[PBEsol] SiO₂(101) (α-cristobalite, 4.9 single silanols/nm²), band of the bend of OH bonded to Si (mixed with the motion of the slab's own bonds; the lower in wavenumber of 2 such; one mode per cell) at the reacting site after the step O-HfCl3* + N2H4 → O-HfCl2(NHNH2)* + HCl (earlier: HfCl4 binds at O-H and loses Cl as HCl), 1.6 nm² supercell (remark: not checked against measurements; another conformer than in r2SCAN+rVV10; the product may have lower forms; less sure, as it couples to atoms that were held; rough, from few k-points): total in-plane IR intensity per cell (both components added) = 6.0 km/mol
[harmonic transition-state theory on RPBE//rev-vdW-DF2] reaction Al(CH3CH(CH2)CH3)(Cp)* → Al(Cp)* + CH3CH(CH2)CH3* on Al-terminated γ-TiAl(110) (remark: no saddle, as the path falls straight to the products): base-10 logarithm of the forward reaction rate constant in s⁻¹ at 200 °C = 11.2, base-10 logarithm of the forward reaction rate constant in s⁻¹ at 300 °C = 11.4, base-10 logarithm of the forward reaction rate constant in s⁻¹ at 400 °C = 11.5, common logarithm of the rate constant of the back reaction in s⁻¹ per site, at 300 °C and unit coverages = 7.6